Computed values

- CdAs4 in P21/c: MACE-MPA-0 (machine-learned potential) bulk modulus 48 GPa
- Co3Cu3Ni in R3m, #160: r²SCAN density of states within about 0.4 eV of the Fermi level 0.726 states/eV per atom, spin polarisation near the Fermi level -62.77 %, largest spin moment on one atom 1.879 μB
- Mo3S6Se2V in Imm2, #44, Te-on-Se substitution (Te(Se)), 1 in 4: rVV10 substitution energy 0.73 eV
- Ag4Ca5Pd in P4/mmm, #123: HISS theoretical band gap 0.00 eV
- Al2Au2Sc3Zn2 in Cm, #8: GGA-PBEsol volume 17.5 Å³/atom
- Ag5Al3 in R3m, #160: r²SCAN (remark: doubtful) density of states within about 0.4 eV of the Fermi level 0.264 states/eV per atom
- CsCu3K2Sb2 in R-3m, #166, neutral K on the Cs site (K(Cs)), 32-atom cell: revPBE0 theoretical widest gap near the Fermi level 2.158 eV, theoretical gap between filled and empty levels 2.158 eV
- PtRu2Sc3 in P-3m1, #164: HSE density of states within about 0.4 eV of the Fermi level 0.331 states/eV per atom
- open-framework elemental silicon (Si24) in Cmcm, #63, substitutional Nb atom (Nb(Si)) (site 2 of 3), 1 in 36: MS-B86bl (remark: doubtful: it includes the strain energy of another functional's geometry) substitution energy 3.29 eV
- NaO12Sr4Ta3 in Im-3m, #229: r²SCAN energy of formation -3.14 eV/atom
- AgAuH6Rb2 in I4/mmm, #139, (100)-oriented surface, 8.7 Å film: WC ionization energy 4.82 eV
- CY5 in R-3m, #166, neutral Y vacancy (V(Y)) (site 3 of 3), 24-atom cell, Y-rich: PET-MAD-S 1.6 (machine-learned potential) defect formation energy 1.56 eV